Simulation summary

[PBEsol on HSE06 geometries] 4H-silicon carbide, F_i–Cl_C, 4H polytype, charge +1, spin 1/2, on the hexagonal site of C, about C1 symmetry, nucleus: Si with 4 C at 1.88 to 1.90 Å and 1 Si at 2.63 Å, 2.63 Å from the atom with the most spin (remark: rough, as it's sensitive to the k-mesh; the isotropic part lacks core polarization): ²⁹Si Fermi contact term = -38.4 MHz, ²⁹Si anisotropic HFCC A_aniso (A∥ = A_iso + 2A_aniso) = -1.28 MHz
[DD-PBE0 on HSE06 geometries] silicon-I, S_Si–Ge_Si, charge +1, spin 1/2, about C3v symmetry, nucleus: Si with 4 Si at 2.35 to 2.36 Å, 3.65 Å from the atom with the most spin, mean of 3 alike (remark: the isotropic part lacks core polarization): ²⁹Si Fermi contact term = -21.6 MHz, ²⁹Si anisotropic HFCC A_aniso (A∥ = A_iso + 2A_aniso) = -1.51 MHz